1. Tl₂Ga₂SeTe₃ (Pmm2, No. 25), external pressure of 4.5 GPa: DFT (PBEsol) volume 24.8 Å³ per atom